| crystal | system | theory | remark | lowest-formation-energy charge state with the Fermi level at the valence band edge of amorphous In3GaZn2O8 [e] | stable charge state with the Fermi level at the conduction band minimum of a-In3GaZn2O8 [e] |
|---|---|---|---|---|---|
| oxygen vacancy near the a-HfO2/a-In3GaZn2O8 interface | distance to interface 1 = 0.5 Å, in a-In3GaZn2O8, nearest neighbors 1 × Ga, 1 × Hf, 1 × Zn | HISS | one site in one model; shallow levels aren't counted; a lower structure may be missing | 2 | 0.00 |
| O-deficient site (V_O) with added S close to the a-Al2O3/a-In3GaZn2O8 interface | d_int = 0.4 Å (in a-In3GaZn2O8, from interface #1) | HSE06 hybrid DFT | one site in one model; shallow levels aren't counted; the passivant doesn't stay bonded at the defect; includes a wider rearrangement of the stack | 4 | 0.00 |